Computed values

DFT (PBE) run on PbCdSTe (space group P4/mmm, #123), at 1 GPa finished: unit cell dimension a = 4.382 angstrom, length of lattice vector c = 5.842 angstrom, mass per unit volume = 7.095 g/cc, average nearest-neighbour interatomic distance = 2.921 angstrom, shortest Cd–X distance (X in the first shell) = 2.921 angstrom, distance from Cd to its farthest first-shell neighbor = 3.098 angstrom
GW (G0W0@PBE) run on YScGaN3 (space group P3m1), +2% uniaxial strain along [11-20] finished: computed lowest direct band-gap energy E_dir = 2.607 eV